Computed values

Calculations on the band of the rock of CH3 bonded to C (the 2nd highest in wavenumber of 5 such; 2 modes per cell) at the reacting site after the step O-HfCl3* + tBuOH → O-HfCl2(OtBu)* + HCl (earlier: HfCl4 binds at O-H and loses Cl as HCl) on hydroxylated (101) face of α-cristobalite SiO2 with 4.9 OH nm⁻² present as single silanols (1.6 nm² supercell) with r²SCAN+rVV10 (remark: not checked against measurements; the product may have lower forms) yield a surface-normal component of the infrared intensity per cell of 2.0 km/mol.